Simulation summary

1. Rb2LiMoF6 (Fm-3m, cubic): RPBE total magnetic moment per atom 0.30 μB per atom